Computed values

V₃BN₄ (space group P6₃mc) was studied in DFT-r2SCAN, where its bulk modulus equals 338 GPa.
Within r2SCAN+D4, scandium oxide bromide (space group P4/nmm) is found to have a net magnetic moment of 0.00 μB per atom.
Within DFT-r2SCAN, the K₂Nb₅O₉(100) surface (space group P4/mmm) is found to have a surface energy of 1.13 J/m².
MgInSiN3 (space group P21) was studied in DFT-r2SCAN, where its theoretical band gap equals 2.47 eV.
Within DFT-r2SCAN, CrCoGa₄ (space group P4/mmm) is found to have a formation energy of -0.12 eV per atom.
the tetragonal molybdenum monoboride(105) surface was studied in DFT-r2SCAN, where its work function equals 4.95 eV.
Within DFT-r2SCAN, NaHg2O2 (space group P-1) is found to have a net magnetic moment of 0.00 μB per atom.
Within r2SCAN+rVV10, Ag₂InSbO₆ (space group Ibca) is found to have a largest atomic moment of 0.44 μB, a magnetisation of 0.00 T and a lead of parallel spins over the best other order of -25 meV per magnetic atom.